InBNP (space group P3m1) by LDA → frequency of the lowest Γ-point optical mode (negative values denote imaginary frequencies) -65.32 cm-1
wurtzite CdS, +1.6% (0001) biaxial strain, out-of-plane dimension fixed by PBE → frequency of the lowest Γ-point optical mode (negative values denote imaginary frequencies) 43.11 cm-1